First-principles data

Experiment gives MgO (Fm-3m) a bulk modulus of 163 GPa (periclase). When periclase (magnesia) is calculated with PBEsol, the incompressibility is 158 GPa.